Simulation summary

DFT-r2SCAN predicts that Rb$_{2}$PbIn$_{2}$O$_{6}$ (space group C2/m) has a DOS effective mass m$_{d}$* of the conduction band of 0.39 mₑ, a 300 K effective density of conduction-band states N$_{C}$ of 6e+18 per cm³, an energy separation to the next conduction band of 3.23 eV, a hole effective mass m$_{h}$* of 4.6 mₑ, a valence-band density-of-states effective mass of 11 mₑ and an effective density of states for holes at room temperature of 9.7e+20 per cm³.